Computed values

According to r2SCAN meta-GGA, LiPd2Al4 in R-3m has a rigidity modulus of 53 GPa and an elastic modulus of 137 GPa. According to r²SCAN0, Cs3BS3 in R-3c has a total magnetic moment per atom of 0.00 μB/atom. At the DFT (PBEsol) level, Hf11N12 in P-3m1, #164 shows a K_0 of 257 GPa. According to r²SCAN+rVV10, rhombohedral Sb2Te3 in R-3m has an area-weighted mean surface energy from the Wulff construction of 0.28 J m-2, a percentage of total facet area from the dominant form in the equilibrium morphology of 40 %, a flatness of the minimum-surface-energy crystal shape of 2.09, an equilibrium crystal shape (ECS) elongation of 1, a particle sphericity from the Wulff construction of 0.87 and a 5 nm particle formation energy of -0.054 eV atom⁻¹. At the r2SCAN meta-GGA level, MnFe4Co6Si in C2/m, #12 shows an atomic volume of 11.3 Å³ per atom. According to r2SCAN meta-GGA, Ca6RuO8 in Fm-3m has a rigidity modulus of 71 GPa and an elastic modulus of 176 GPa. At the r²SCAN+U level, Ti9W2O24 in C2/m shows a volumetric mass density of 4.67 g/cm^3 and an energy relative to competing phases of 14 meV/atom. According to r2SCAN meta-GGA, TiPd8 in I4/mmm, #139 has a volumetric mass density of 11.19 g/cm^3, an energy relative to competing phases of -18 meV/atom, an E_coh of 4.52 eV atom⁻¹ and a DOS(E_F) of 0.90 per eV per atom. At the r²SCAN+rVV10 level, CsInF3 in Fm-3m, #225 shows a volumetric mass density of 5.00 g/cm^3, an energy relative to competing phases of 49 meV/atom and an E_coh of 3.96 eV atom⁻¹. According to r²SCAN+rVV10, Nb2VAl in Fm-3m, #225 has a volumetric mass density of 6.74 g/cm^3, an E_coh of 5.62 eV atom⁻¹ and a DOS(E_F) of 0.71 per eV per atom. At the r²SCAN+rVV10 level, LiAs5O12 in Pm, #6 shows a formation energy from the elements of -1.39 eV atom⁻¹. At the r2SCAN meta-GGA level, EuGa18B5ON23 in P1, #1 shows a rigidity modulus of 105 GPa and an elastic modulus of 267 GPa. At the r2SCAN meta-GGA level, the (130) surface of MgRhIn2 in Cmcm shows a surface formation energy of 0.87 J m-2. According to band alignment in G0W0 (on r²SCAN's bands), a (001) slab of Ca2Y2HfSi3O13 in P-1, #2 has a G0W0 ionization potential of the most stable surface of 6.61 eV and a depth of the G0W0 conduction band minimum below the vacuum level at the most stable surface of -0.04 eV. At the r2SCAN meta-GGA level, ScTaFe4 in P-6m2, #187 shows a formation energy from the elements of -0.12 eV atom⁻¹. At the HSE06 hybrid DFT level, 3R-CuScO2 shows a minimum direct CB1–CB2 splitting near the CBM (HSE06, up to 5 eV) of 1.55 eV. At the RPBE level, a (100) slab of ZrPtSn in F-43m, #216 shows an adsorption energy of atomic hydrogen at the GGA-RPBE level of -0.39 eV. At the HSE06 hybrid DFT level, ZnBe2Se3 in Cc, #9 shows a theoretical band gap of 3.53 eV. According to HSEsol, GaTaO4 in I41md has a total magnetic moment per atom of 0.00 μB/atom. At the r²SCAN+rVV10 level, a (100) slab of Ag2SnSe2S in Cmc21, #36 shows a surface formation energy of 0.25 J m-2. According to r²SCAN+D4, the (100) surface of α-VTeO4 in P21/c has a surface formation energy of 0.50 J m-2. According to rev-vdW-DF2, BiSn5Se6 in P21/m, #11 has a volumetric mass density of 6.47 g/cm^3, an energy relative to competing phases of 36 meV/atom and a DOS(E_F) of 0.22 per eV per atom. At the r²SCAN+rVV10 level, BaIr2P2 in P3221, #154 (elements: metals) (remark: another defect is cheaper) shows a minimum swap energy ΔE_swap over pairs of unlike atoms of 7.24 eV. At the r²SCAN+rVV10 level, Ba12MoZnSn3P11 in P1 shows a volumetric mass density of 4.76 g/cm^3, an energy relative to competing phases of 163 meV/atom and an E_coh of 3.94 eV atom⁻¹.